{"formula": "MgO(100) (clean surface)", "case": "surface Mg atom (bonded to 5 O, and to Cl of the adsorbate; 0.1 Å above the adsorbate-free surface's top heavy atom) beside the adsorbed product of the step TiCl4 → TiCl3* + Cl*, coverage = 0.71/nm2", "xc": "HSE06 ΔSCF on r2SCAN+rVV10 geometries", "remark": "its lab check passed, but had no case like this; the product may have lower forms", "Mg 2p3/2 relative binding energy (substrate line set to zero) [eV]": 0.84}